Calculated properties

transition-state theory on rev-vdW-DF2//r2SCAN+rVV10 run on a-SiO2 with an OH site density of 4.1 sites/nm², reaction O-[C4H12NSi]* + Hf(MeCp)2Me2 → O-Hf(MeCp)2Me* + [C4H12NSi]Me (Hf(MeCp)2Me2 = dimethylbis(methylcyclopentadienyl)hafnium) at a full inhibitor layer of bis(dimethylamino)dimethylsilane (bound by SiMe2(NMe2)2 + H* → SiC4H12N* + C2H7N; 2.1 per nm²), 10 Pa gas pressure, 1.45 nm² cell (remark: not checked against measurements; a higher saddle may lie on the way; from a constrained structure, not a true saddle; one patch of a glass that a learned potential made; the slab has a lower form; with estimated vibrations) finished: log10 of the net rate per site in s⁻¹, ignoring competing reactions (150 °C) = -26.9, log10 of the net rate per site in s⁻¹, ignoring competing reactions (250 °C) = -22.4, log10 of the net rate per site in s⁻¹, ignoring competing reactions (350 °C) = -19.3
B2GP-PLYP-D3(BJ)//ωB97X-D3(BJ) run on the gas-phase ion-pair formation e⁻ + Bi(OMe)3 → Bi(OMe)2⁻ + OCH3⁺ (rearranged) + e⁻ (remark: not checked against measurements) finished: thermochemical threshold energy at 0 K = 8.52 eV
LAK on r2SCAN geometries run on amorphous InGaZnO4, H atom (of a hydroxyl; nearest O at 0.974 and 2.08 Å; its O has Ga at 1.91 Å (which has 4 O), In at 2.21 Å (6 O)) at interstitial H (charge -1; as a hydroxyl; nearest metals Ga at 2.5 Å, Ga at 2.7 Å, In at 2.7 Å, Zn at 2.7 Å and Ga at 2.8 Å) (remark: such values missed their lab check, which had only other elements; a learned potential made the glass; it may ionize in a larger cell; metals trap two of the electrons, and in HSE06 such forms are almost never as stable as charge +1; includes a lasting rearrangement of the glass) finished: quadrupole coupling C_Q of ²H = 0.265 MHz, field-gradient asymmetry η = 0.08
vdW-DF2 run on CO2 adsorbed on bare NiAl(110), coverage 1.08 per nm², intact (remark: the same calculation in r2SCAN+rVV10 missed its lab check; at best metastable, as a reacted form is lower in r2SCAN+rVV10) finished: adsorption energy (negative if bound) = -0.30 eV
ωB97M-V/SMD//B3LYP-D4 run on the second transition state in the aqueous cleavage of the Si-O bond of Si(OSiH3)F2-OSiH3 (a cluster model of SiO2) by NH3, 3 further explicit waters, etchant at 1 mol/L, associative path; at this point: Si-O forms finished: Si-O Wiberg bond order (bond to the leaving group) = 0.67, intrinsic atomic orbital charge on the central Si = 1.94 e, intrinsic atomic orbital charge on the leaving O = -0.99 e, Si-O Wiberg bond order (forming bond) = 0.06
DD-PBE0 on HSE06 geometries run on diamond cubic Si (space group Fd-3m), Fe on Si's site, charge 0, spin 2, about Cs symmetry, nucleus: Si with 4 Si at 2.33 to 2.36 Å, 3.9 Å from the atom with the most spin, mean of 2 alike (remark: the isotropic part lacks core polarization) finished: isotropic ²⁹Si hyperfine coupling a = -4.53 MHz, axial ²⁹Si hyperfine coupling b (A∥ = a + 2b) = -1.05 MHz
PBE0-D3(BJ)//ωB97X-D3(BJ) run on gas-phase dissociative electron attachment e⁻ + SnMe → Sn + CH3⁻ (remark: not checked against measurements; an atom's spin-orbit lowering may be too small) finished: thermochemical threshold energy at 0 K = 2.30 eV
DFT-HSE06 run on interstitial O near the interfaces of HfO2 on an interfacial SiO2 layer on Si(110), 0.7 Å into the amorphous SiO2 from interface 3, the second interface of SiO2 with HfO2, bonded to 1 Hf + 1 O at charge 0, bonded to 3 Hf at charge -2 (remark: one site in one model) finished: net spin moment (charge state 0) = 0.00 μB, length of the O atom's shortest bond, to O (charge state 0) = 1.462 Å, intrinsic atomic orbital (IAO) charge of the O atom (charge state 0) = -0.45 e
optB88-vdW//rev-vdW-DF2 run on the reaction SiF2CH3* → SiFCH3* + F* on Si-terminated TaSi2(10-12) (remark: the same calculation in rev-vdW-DF2 missed its lab check; the saddle has no imaginary mode on a rigid slab; the top lies below the separated reactants or products) finished: activation barrier from the adsorbed reactant = 0.21 eV
dielectric-dependent range-separated hybrid r2SCAN run on N on S's site beside N on S's site in the same plane in free-standing monolayer 2H-WS2 (remark: a charge is only barely stable) finished: highest stable charge = 1 e, lowest stable charge = -2 e
r2SCAN-D4//PBE0-D3(BJ) run on gas-phase reaction Zn(NMe2)2 + NH3 → Zn(NH2)(NMe2) + HNMe2 (remark: not checked against measurements; the saddle lies below the separated products; the barrier from the reactants' complex may be much higher) finished: activation enthalpy at 298 K (one step, from separated reactants) = -9.0 kJ/mol
ωB97X-D3(BJ) run on gaseous MoEtCl, name: chloro(ethyl)molybdenum finished: zero-point energy = 1.768 eV
CCSD(T)//PBE0-D3(BJ) run on gas-phase reaction P(NMe2)3 + HF → PF(NMe2)2 + HNMe2 (remark: not checked against measurements; the barrier from the reactants' complex may be much higher) finished: activation enthalpy at 298 K (one step, from separated reactants) = 72.0 kJ/mol
r2SCAN-D4//ωB97X-D3(BJ) run on gas-phase dissociative electron attachment e⁻ + LuMe3 → LuMe2 + CH3⁻ (remark: not checked against measurements) finished: thermochemical threshold energy at 0 K = 2.76 eV
DFT-r2SCAN run on Th at the Ir Σ3 (112)[1-10] symmetric tilt GB (fcc), on an Ir site at a distance of 1.4 Å from the grain boundary plane, 1 solute atom per 0.72 nm² of boundary (remark: this method missed its lab check) finished: segregation energy from a substitutional site in bulk Ir (negative if bound) = -0.58 eV
r2SCAN+rVV10 run on a-Ta2O5 with an OH site density of 4.7 sites/nm², reaction O-H* + Ru(EtCp)2 → O-Ru(EtCp)* + EtCpH (Ru(EtCp)2 = bis(ethylcyclopentadienyl)ruthenium) at a full inhibitor layer of (dimethylamino)trimethylsilane (bound by SiMe3(NMe2) + H* → SiC3H9* + C2H7N; 3.9 per nm²), supercell area of 1.27 nm² (remark: not checked against measurements; crowded by its periodic images; from a constrained structure, not a true saddle; one patch of a glass that a learned potential made; the slab has a lower form) finished: activation barrier (from the adsorbed state) = 6.82 eV
PBE0-D3(BJ)/SMD//B3LYP-D4 run on aqueous oxidation of the Si-H bond of SiH(SiH3)2-H (a cluster model of silicon) by H2O2 with NH3, stepwise oxidation by 1 molar preassociated etchant with 3 added explicit waters (remark: this method missed its lab check) finished: Gibbs energy barrier at 25 °C (largest rise from the reactants or any minimum reached first) = 96.0 kJ/mol, log10 of the Eyring rate per bond in s⁻¹ (25 °C, 1 mol/L of preassociated etchant) = -4.0
ωB97M-V//ωB97X-D3(BJ) run on dissociation of gas-phase HfOCl2⁺ into HfCl2⁺ and O (remark: not checked against measurements) finished: dissociation energy at 0 K = 4.46 eV
r2SCAN+rVV10 run on antipolar orthorhombic (Pbca) Hf0.5Zr0.5O2 with Y on 6.25% of the cation sites and compensating vacancies on 1.56% of the O sites, clamped to the polar phase's (001) plane at -3% biaxial strain, in its own lowest orientation, one quasi-random Hf15Zr15Y2O63 cell (remark: not checked against measurements) finished: energy relative to the polar Pca21 film = -86.4 meV per formula unit
DFT-r2SCAN run on amorphous InGaZnO_x (In/Ga/Zn molar ratio 2/1/1), O atom (bonded to 2 In, 1 Ga and 1 Zn; 2.99 Å from the defect) at interstitial H (charge +1; as a hydroxyl; nearest metals Ga at 2.5 Å, Zn at 2.6 Å, In at 2.7 Å, Zn at 2.8 Å and In at 3.0 Å) (remark: such values missed their lab check; a learned potential made the glass; includes a lasting rearrangement of the glass) finished: quadrupole coupling C_Q of ¹⁷O = 2.36 MHz, field-gradient asymmetry η = 0.61
DFT-PBEsol run on Gd–Sc co-doped polar o-phase Hf0.5Zr0.5O2 (Pca2_1) with Gd on 6.25% and Sc on 6.25% of cation sites, compensated by vacancies on 3.12% of O sites, zero stress, one Hf14Zr14Gd2Sc2O62 SQS supercell, best unconstrained minimum-energy path found for switching 32 f.u. (remark: not checked against measurements; the polar phase is strongly distorted) finished: switching barrier = 34.4 meV per formula unit
harmonic transition-state theory on r2SCAN+rVV10//rev-vdW-DF2 run on formation of cyclo[C(CH2CH3)CH2CH2CH2CH2CH]* and H* from cyclo[C(CH2CH3)CH2CH2CH2CH2CH2]* on the Mo(321) facet (remark: the same calculation in rev-vdW-DF2 missed its lab check on barriers) finished: log10 of the forward rate constant in s⁻¹ (200 °C) = 11.9, log10 of the forward rate constant in s⁻¹ (300 °C) = 12.1, log10 of the forward rate constant in s⁻¹ (400 °C) = 12.3, log10 of the backward rate constant in s⁻¹ (300 °C, per site at unit coverages) = 4.2
optB88-vdW//rev-vdW-DF2 run on CH on CoSi2(110) with mixed Co/Si termination, A = 1.21 nm² (remark: not checked against measurements; the surface itself rearranges; lies above a mixture of thinner and denser layers in rev-vdW-DF2) finished: mean formation energy per adsorbate (7.4 per nm², against CH4(g) and H2(g)) = 1.35 eV
r2SCAN+rVV10//rev-vdW-DF2 run on reaction Ru(CH2CHCH2)2(cod)* + H* → Ru(CH2CHCH2)(cod)* + CH3CHCH2* on Ru(0001), cod: 1,5-cyclooctadiene (remark: this method puts whole depositions too far uphill) finished: reaction energy (each species adsorbed separately) = -2.26 eV
HISS run on interstitial H near the interface of Si4O5N2 on Si(001), 0.1 Å into the Si from interface 1, bonded to 1 N at charge +1, bonded to 1 Si at charge -1 (remark: one site in one model; shallow levels aren't counted) finished: stable charge with the Fermi level at the VBM of Si = 1 e, stable charge with the Fermi level at the CBM of Si = -1 e
transition-state theory on r2SCAN+rVV10 run on hydroxylated α-Al2O3(0001) with 15.3 bridging OH/nm², reaction O-H* + O-HfCl3* → (O)2HfCl2* + HCl (later ligand exchange; following O-H* + HfCl4 → O-HfCl3* + HCl; the grafted Hf is bonded to one O and two OH of the surface), surface supercell of 1.37 nm² (remark: this method missed its lab check on barriers; a lower path may exist; the products lie above the transition state) finished: log10 of the rate constant of crossing the barrier in s⁻¹ (100 °C) = -9.9, log10 of the rate constant of crossing the barrier in s⁻¹ (200 °C) = -5.1, log10 of the rate constant of crossing the barrier in s⁻¹ (300 °C) = -2.0, log10 of the rate constant of crossing the barrier in s⁻¹ (400 °C) = 0.2
PBEsol (partly with r2SCAN force constants) + T-matrix and Boltzmann transport run on wurtzite GaN (space group P63mc), Ca on Ga's site, charge -1, no free-carrier scattering, 1e20 defects/cm³, averaged over directions (remark: the same calculation in r2SCAN missed its lab check on dopants that give free carriers; the defect's scattering is probably a little low) finished: lattice thermal conductivity at 200 K = 182 W/(m K), lattice thermal conductivity at 400 K = 101 W/(m K), lattice thermal conductivity at 600 K = 70.8 W/(m K)
DFT-r2SCAN run on Al (space group Fm-3m), in compression along [111], other stresses relaxed finished: transverse strain (perpendicular to the load and to [1-10], at 0.8% compressive strain) = 0.2 %, transverse strain (perpendicular to the load and to [1-10], at 2% compressive strain) = 0.6 %, transverse strain (perpendicular to the load and to [1-10], at 4% compressive strain) = 1.3 %, transverse strain (perpendicular to the load and to [1-10], at 6% compressive strain) = 2.2 %, transverse strain (perpendicular to the load and to [1-10], at 8% compressive strain) = 3.1 %, transverse strain (perpendicular to the load and to [1-10], at 10% compressive strain) = 4.2 %
ωB97X-D3(BJ) run on gaseous SiHF2, name: difluorosilyl radical finished: zero-point energy = 0.359 eV
ωB97M-V//ωB97X-D3(BJ) run on the gas-phase dissociation RuF6 → RuF5 + F (remark: not checked against measurements) finished: bond dissociation energy at 0 K = 1.54 eV
DFT-PBEsol run on cubic CoSi (space group P213), randomly located hydrogen interstitial defects (H_i), concentration of 12.0 per 100 host sites finished: shortest distance from H to the nearest H = 2.85 Å, shortest distance from H to the nearest Co = 1.63 Å, shortest distance from H to the nearest Si = 2.01 Å, shortest distance from Co to the nearest Co = 2.69 Å, shortest distance from Co to the nearest Si = 2.27 Å, shortest distance from Si to the nearest Si = 2.59 Å
r2SCAN+rVV10//rev-vdW-DF2 run on Ni(iPr-amd) adsorbed on Si-terminated NiSi2(111), iPr-amd: N,N'-diisopropylacetamidinate (remark: the same calculation in rev-vdW-DF2 missed its lab check) finished: formation energy (against Ni(s), CH4(g), NH3(g) and H2(g)) = 5.32 eV